Simulation summary

Calculations on BaNi2Ge2 (I4/mmm) (geometry optimized at the r²SCAN level) with HSE06 + Boltzmann transport with a constant relaxation time (remark: the same calculation in r2SCAN missed its lab check on Hall coefficients for a constant mean free path; so anisotropic that a polycrystal's value can lie far from the mean) yield an ordinary RH (B ∥ a, B → 0, 295 K) of 1.72 ×10⁻¹⁰ m³/C, a weak-field ordinary Hall constant at 295 K for a c-axis field (positive if hole-like) of 1.15 ×10⁻¹⁰ m³/C and an orientation-averaged normal Hall coefficient at 295 K (low field, negative for n-type conduction) of 1.53 ×10⁻¹⁰ m³/C.

With HSE06 + Boltzmann transport with a constant mean free path, we obtain for LuNiAl (P-62m) (geometry optimized at the r²SCAN level) (remark: the same calculation in r2SCAN missed its lab check; a component's sign depends on the scattering that is assumed; so anisotropic that a polycrystal's value can lie far from the mean) an ordinary RH (B ∥ a, B → 0, 295 K) of 1.05 ×10⁻¹⁰ m³/C, a weak-field ordinary Hall constant at 295 K for a c-axis field (positive if hole-like) of 1.07 ×10⁻¹⁰ m³/C and an orientation-averaged normal Hall coefficient at 295 K (low field, negative for n-type conduction) of 1.06 ×10⁻¹⁰ m³/C.

With r2SCAN + Boltzmann transport with a constant relaxation time, we obtain for Re3As7 (Im-3m) (geometry optimized at the r²SCAN level) (remark: this method missed its lab check on Hall coefficients for a constant mean free path; the mean Hall coefficient's sign depends on the scattering that is assumed) an ordinary RH at 295 K (low-field limit, negative if electron-like) of -7.02 ×10⁻¹⁰ m³/C.

With LAK + Boltzmann transport with a constant mean free path, we obtain for Zr3Cu4Si2 (P-62m) (geometry optimized at the r²SCAN level) (remark: the same calculation in r2SCAN missed its lab check; a component's sign depends on the scattering that is assumed) an ordinary RH (B ∥ a, B → 0, 295 K) of -7.61 ×10⁻¹⁰ m³/C, a weak-field ordinary Hall constant at 295 K for a c-axis field (positive if hole-like) of -1.12 ×10⁻¹⁰ m³/C and an orientation-averaged normal Hall coefficient at 295 K (low field, negative for n-type conduction) of -5.45 ×10⁻¹⁰ m³/C.

With HSE06 + Boltzmann transport with a constant relaxation time, we obtain for dhcp La (geometry optimized at the r²SCAN level) (remark: the same calculation in r2SCAN missed its lab check on Hall coefficients for a constant mean free path; the structure isn't fully relaxed; the lattice has imaginary phonons at 295 K in one or more functionals) an ordinary RH (B ∥ a, B → 0, 295 K) of 0.211 ×10⁻¹⁰ m³/C, a weak-field ordinary Hall constant at 295 K for a c-axis field (positive if hole-like) of -1.66 ×10⁻¹⁰ m³/C and an orientation-averaged normal Hall coefficient at 295 K (low field, negative for n-type conduction) of -0.413 ×10⁻¹⁰ m³/C.

With LAK + Boltzmann transport with a constant mean free path, we obtain for La2Te5 (Cmcm) (r²SCAN geometry, a < c < b setting) (remark: the same calculation in r2SCAN missed its lab check; without dispersion, so weakly bound layers or chains may lie too far apart; the mean Hall coefficient's sign depends on the scattering that is assumed; may not be converged; so anisotropic that a polycrystal's value can lie far from the mean; numerically unsure, as it hardly conducts in one direction) an ordinary RH (B ∥ a, B → 0, 295 K) of 28.6 ×10⁻¹⁰ m³/C, an initial slope dρ_H/dB of the ordinary Hall resistivity for B ∥ b at 295 K (negative if electron-like) of 0.121 ×10⁻¹⁰ m³/C, a weak-field ordinary Hall constant at 295 K for a c-axis field (positive if hole-like) of -8.52 ×10⁻¹⁰ m³/C and an orientation-averaged normal Hall coefficient at 295 K (low field, negative for n-type conduction) of 6.72 ×10⁻¹⁰ m³/C.

Calculations on KPb2 (P63/mmc) (geometry optimized at the r²SCAN level) with HSE06 + Boltzmann transport with a constant relaxation time (remark: the same calculation in r2SCAN missed its lab check on Hall coefficients for a constant mean free path) yield an ordinary RH (B ∥ a, B → 0, 295 K) of -3.82 ×10⁻¹⁰ m³/C, a weak-field ordinary Hall constant at 295 K for a c-axis field (positive if hole-like) of 1.02 ×10⁻¹⁰ m³/C and an orientation-averaged normal Hall coefficient at 295 K (low field, negative for n-type conduction) of -2.21 ×10⁻¹⁰ m³/C.

Calculations on CaAuBi (P63mc) (geometry optimized at the r²SCAN level) with r2SCAN + SOC + Boltzmann transport with a constant mean free path (remark: the same calculation in r2SCAN missed its lab check; without dispersion, so weakly bound layers or chains may lie too far apart; its Fermi surface is small, so slight doping could change this greatly; the mean Hall coefficient's sign depends on the scattering that is assumed; so anisotropic that a polycrystal's value can lie far from the mean) yield an ordinary RH (B ∥ a, B → 0, 295 K) of -45.9 ×10⁻¹⁰ m³/C, a weak-field ordinary Hall constant at 295 K for a c-axis field (positive if hole-like) of -94.6 ×10⁻¹⁰ m³/C and an orientation-averaged normal Hall coefficient at 295 K (low field, negative for n-type conduction) of -62.1 ×10⁻¹⁰ m³/C.

With LAK + Boltzmann transport with a constant relaxation time, we obtain for ScPdZn (Cmcm) (r²SCAN geometry, a < c < b setting) (remark: the same calculation in r2SCAN missed its lab check on Hall coefficients for a constant mean free path; the mean Hall coefficient's sign depends on the scattering that is assumed) an ordinary RH (B ∥ a, B → 0, 295 K) of -0.300 ×10⁻¹⁰ m³/C, an initial slope dρ_H/dB of the ordinary Hall resistivity for B ∥ b at 295 K (negative if electron-like) of -0.367 ×10⁻¹⁰ m³/C, a weak-field ordinary Hall constant at 295 K for a c-axis field (positive if hole-like) of -0.660 ×10⁻¹⁰ m³/C and an orientation-averaged normal Hall coefficient at 295 K (low field, negative for n-type conduction) of -0.442 ×10⁻¹⁰ m³/C.

With r2SCAN + SOC + Boltzmann transport with a constant relaxation time, we obtain for CaCu2Sn2 (C2/m) (r2SCAN structure, axes b < c < a) (remark: the same calculation in r2SCAN missed its lab check on Hall coefficients for a constant mean free path) an orientation-averaged normal Hall coefficient at 295 K (low field, negative for n-type conduction) of 1.33 ×10⁻¹⁰ m³/C.

Calculations on Li4RhH5 (I4/mmm) (geometry optimized at the r²SCAN level) with LAK + Boltzmann transport with a constant relaxation time (remark: the same calculation in r2SCAN missed its lab check on Hall coefficients for a constant mean free path) yield an ordinary RH (B ∥ a, B → 0, 295 K) of -0.499 ×10⁻¹⁰ m³/C, a weak-field ordinary Hall constant at 295 K for a c-axis field (positive if hole-like) of -5.24 ×10⁻¹⁰ m³/C and an orientation-averaged normal Hall coefficient at 295 K (low field, negative for n-type conduction) of -2.08 ×10⁻¹⁰ m³/C.

Calculations on Y5Ge4 (Cmce) (relaxed using the r2SCAN functional, b the shortest axis and a the longest) with r2SCAN + Boltzmann transport with a constant relaxation time (remark: this method missed its lab check on Hall coefficients for a constant mean free path; so anisotropic that a polycrystal's value can lie far from the mean) yield an ordinary RH (B ∥ a, B → 0, 295 K) of 15.7 ×10⁻¹⁰ m³/C, an initial slope dρ_H/dB of the ordinary Hall resistivity for B ∥ b at 295 K (negative if electron-like) of 3.18 ×10⁻¹⁰ m³/C, a weak-field ordinary Hall constant at 295 K for a c-axis field (positive if hole-like) of 9.12 ×10⁻¹⁰ m³/C and an orientation-averaged normal Hall coefficient at 295 K (low field, negative for n-type conduction) of 9.34 ×10⁻¹⁰ m³/C.

With LAK + Boltzmann transport with a constant relaxation time, we obtain for Hf3Ni4Ge4 (Immm) (relaxed using the r2SCAN functional, a the shortest axis and c the longest) (remark: the same calculation in r2SCAN missed its lab check on Hall coefficients for a constant mean free path; so anisotropic that a polycrystal's value can lie far from the mean) an ordinary RH (B ∥ a, B → 0, 295 K) of 42.6 ×10⁻¹⁰ m³/C, an initial slope dρ_H/dB of the ordinary Hall resistivity for B ∥ b at 295 K (negative if electron-like) of -0.325 ×10⁻¹⁰ m³/C, a weak-field ordinary Hall constant at 295 K for a c-axis field (positive if hole-like) of 51.6 ×10⁻¹⁰ m³/C and an orientation-averaged normal Hall coefficient at 295 K (low field, negative for n-type conduction) of 31.3 ×10⁻¹⁰ m³/C.

With LAK + Boltzmann transport with a constant relaxation time, we obtain for cubic Laves phase CuBe2 (geometry optimized at the r²SCAN level) (remark: the same calculation in r2SCAN missed its lab check on Hall coefficients for a constant mean free path; the mean Hall coefficient's sign depends on the scattering that is assumed) an ordinary RH at 295 K (low-field limit, negative if electron-like) of -0.252 ×10⁻¹⁰ m³/C.

Calculations on Pt3Ge2 (Cmcm) (r²SCAN geometry, a < c < b setting) with r2SCAN + SOC + Boltzmann transport with a constant relaxation time (remark: the same calculation in r2SCAN missed its lab check on Hall coefficients for a constant mean free path; a component's sign depends on the scattering that is assumed) yield an ordinary RH (B ∥ a, B → 0, 295 K) of -1.17 ×10⁻¹⁰ m³/C, an initial slope dρ_H/dB of the ordinary Hall resistivity for B ∥ b at 295 K (negative if electron-like) of -1.79 ×10⁻¹⁰ m³/C, a weak-field ordinary Hall constant at 295 K for a c-axis field (positive if hole-like) of 0.014 ×10⁻¹⁰ m³/C and an orientation-averaged normal Hall coefficient at 295 K (low field, negative for n-type conduction) of -0.980 ×10⁻¹⁰ m³/C.

With LAK + Boltzmann transport with a constant relaxation time, we obtain for CaZnGe (P63/mmc) (geometry optimized at the r²SCAN level) (remark: the same calculation in r2SCAN missed its lab check on Hall coefficients for a constant mean free path; its Fermi surface is small, so slight doping could change this greatly; the mean Hall coefficient's sign depends on the scattering that is assumed) an ordinary RH (B ∥ a, B → 0, 295 K) of 104 ×10⁻¹⁰ m³/C, a weak-field ordinary Hall constant at 295 K for a c-axis field (positive if hole-like) of 477 ×10⁻¹⁰ m³/C and an orientation-averaged normal Hall coefficient at 295 K (low field, negative for n-type conduction) of 228 ×10⁻¹⁰ m³/C.